(111)-oriented TiN with one NH on every N site of the next growth layer, surface N atom (bonded to 3 Ti, and to Si of the adsorbate; 0.1 Å above the adsorbate-free surface's top heavy atom) beside the adsorbed product of the step N-H* + SiH2Cl2 → N-SiH2Cl* + HCl, coverage 1.08 × 10¹⁴ cm⁻² | r2SCAN on r2SCAN+rVV10 geometries (remark: an idealized termination; the product may have lower forms) | ground-state q<sub>Bader</sub>(N) -1.89 e | Bader charge of N with the core hole (hole charge included) -1.55 e
bare Al(111), ordered monolayer of C6H6O (R-OH → RO* + ½ H2, R = phenyl), 4.15 molecules per nm², 2 per cell | rev-vdW-DF2 (remark: this kind of calculation missed its lab check; such tilts were far too large) | average chain tilt angle with respect to the surface normal 17 °
Na<sub>2</sub>Si<sub>2</sub>O<sub>5</sub> in non-crystalline form, reaction Na-O + NH3 → Na-NH2 + H-O of one molecule with one Na-O bond, one 2.2 Å target bond screened for a low TS and a low product, attacked Na coordinated by 3 O, leaving O coordinated by 1 Si and 2 Na at 87° and 145° to the bond | r2SCAN on r2SCAN+rVV10 geometries (remark: barely checked against measurements; a learned potential made the glass; other bonds change too; probably about 0.2 eV too low, to judge by coupled cluster on molecules; the search is unsure in glasses with a metal) | energy barrier relative to the most stable pre-reaction complex at the bond 0.99 eV
wurtzite GaN (P63mc), Ge on Ga's site next to Mn on Ga's site, charge +1, spin 2, about C1 symmetry, nucleus: Ga with 4 N at 1.93 to 1.98 Å, 3.18 Å from the atom with the most spin | HSE06 | C<sub>Q</sub>(⁶⁹Ga) 10.5 MHz | electric field gradient asymmetry parameter 0.88 | local spin population from Voronoi analysis 0.007 electrons | s-projected spin magnetization within the atom's PAW sphere 0.004 electrons | site-projected net spin of p character (PAW sphere) 0.005 electrons | integrated d spin density inside the atomic PAW sphere -0.001 electrons
Ru(acac)3 adsorbed on Ru(10-15) precovered with 4.1 CH3 per nm², 1.69 nm² cell, acac: acetylacetonate | r2SCAN+rVV10//rev-vdW-DF2 (remark: the same calculation in rev-vdW-DF2 missed its lab check on clean surfaces) | energy of adsorption (negative = exothermic) -3.86 eV | change in adsorbate binding energy from the clean surface (positive = weakened, negative = strengthened) 2.56 eV
beta-Si<sub>3</sub>N<sub>4</sub> (P6<sub>3</sub>/m), complex of a carbon atom occupying a nitrogen lattice site and a carbon atom occupying a nitrogen lattice site, ground-state configuration in each charge state | r2SCAN (remark: not checked against measurements) | V<sub>rel</sub> (q = 0) 4.2 Å³ | strain derivative of the formation energy in charge state 0 under tensile biaxial strain in the (001) plane -310 meV/% | strain derivative of the defect formation energy under uniaxial tension along [100], charge state 0 -90 meV/%
α-cristobalite SiO<sub>2</sub>(101) with a surface NH<sub>2</sub> density of 4.9 nm⁻², O atom (bonded to N and Si of the surface) of reacted atomic O (turned into H2NO (with NH2 from the slab, on Si)), coverage 0.61 × 10¹⁴ cm⁻² | HSE06 ΔSCF on r2SCAN+rVV10 geometries (remark: its lab check passed, but had no case like this; one of several forms of this termination; the surface is metastable, as it has a lower form; other products may be lower) | O 1s BE (vs. E<sub>vac</sub> of the adsorbate-free surface, one-point calibration to experiment) 537.14 eV | ΔBE(O 1s) vs. the substrate peak 0.84 eV
Sb adatom on Ni(111) | r2SCAN+rVV10 (remark: this method missed its lab check on barriers) | E<sub>a</sub> for hopping along the fast-diffusion direction 0.090 eV